crystal & symmetry & system & theory & remark & result \\
\hline
monoclinic Pd2Co3Ru2 & C2/m & - & HSE12s & - & calculated band-gap energy 0.0 eV \\
triclinic C8H9ClN2O3 & P-1 & - & rVV10 & - & E_f -0.4 eV/atom \\
orthorhombic IrCoNb2 & Pmn2_1 & -4.5% biaxial strain in the (010) plane & PET-MAD-S 1.6 (machine-learned potential) & doubtful: it relaxed to a cell whose proportions differ from the given one's by over 8% & E_strained − E_unstrained 25.62 meV atom⁻¹; average of the two in-plane principal stresses (tension taken as positive) -7.000 GPa \\
tetragonal PdCoY2C & P4/mmm & +2% biaxial strain in the (001) plane, other dimensions held & r²SCAN & - & average nearest-neighbour interatomic distance 2.347 Å; shortest Co–neighbor distance in the first coordination shell 1.786 Å; maximum first-shell bond length around cobalt 1.786 Å \\
MnCoCd2 & P4/mmm & - & rVV10 & - & lowest zone-center optical phonon frequency (negative if imaginary) 96.49 cm⁻¹ \\
monoclinic Pb4Ge7C5 & Pm & at 5 GPa & vdW-DF-C09 & - & average DOS within approximately ±0.4 eV of the Fermi level 0.277 states/eV per atom \\
monoclinic RuMoTa4C2N4 & Cm & +0.5% biaxial strain in the (001) plane & LAK & - & average DOS within approximately ±0.4 eV of the Fermi level 0.399 states/eV per atom \\
tetragonal FeMoTi6 & I4/mmm & - & HSE & - & average DOS within approximately ±0.2 eV of the Fermi level 0.765 states/eV per atom \\
orthorhombic CTe2 & Cmce & at 0.5 GPa & r2SCAN+D3(BJ) & - & V/N 32 Å^3/atom \\
tetragonal ZrHfO4 & P-4m2 & +2.4% biaxial strain in the (001) plane & GGA-PBEsol & - & a 3.655 Å; c lattice constant 5.108 Å; mass per unit volume 8.121 g/cm³; average nearest-neighbour interatomic distance 2.090 Å; shortest Zr–neighbor distance in the first coordination shell 2.095 Å; maximum first-shell bond length around zirconium 2.095 Å \\
orthorhombic Hf6TaZr & Amm2 & - & HSE & - & average DOS within approximately ±0.2 eV of the Fermi level 0.638 states/eV per atom \\
rhombohedral TcCaF6 & R-3 & -3% biaxial strain in the (0001) plane & GGA-PBEsol & doubtful: the cell's symmetry or starting geometry may have kept it from a lower structure & c lattice constant 15.06 Å; mass per unit volume 2.957 g/cm³; average nearest-neighbour interatomic distance 1.960 Å; shortest Tc–neighbor distance in the first coordination shell 1.923 Å; maximum first-shell bond length around technetium 1.923 Å; relative change in the (0001) interplanar spacing 4.546 % \\